Simulation summary

Task: estimate the r2SCAN result for Yb5Ge3 (P63/mcm, #193).
Answer: field gradient Vzz (Ge) 6.95 ×10²¹ V/m², field gradient's asymmetry (Ge) 0.17, quadrupole coupling size (Ge) 33.0 MHz and highest NQR line (Ge) 5.48 MHz

Q: What does r2SCAN give for Ca13Pd2 (P-1)?
A: The field gradient Vzz (Pd) is 0.49 ×10²¹ V/m², the field gradient's asymmetry (Pd) is 0.60, the quadrupole coupling size (Pd) is 7.85 MHz and the highest NQR line (Pd) is 2.22 MHz.